Task: estimate the r2SCAN result for Si: silicon with 1 B added and 3 Si removed, structure 01b5e6.
Answer: E_rel (start = 0) -2.44 eV